BaSnAs2 (I-42d, no. 122)
functional: r2SCAN+rVV10
electron effective mass: 0.45 electron masses